Calculated properties

Ga4N3As in P3m1 ((10-10) in-plane biaxial strain of -1.5%) was studied in GGA-PBEsol (remark: doubtful), where its strain energy per atom equals 4.405 meV atom⁻¹.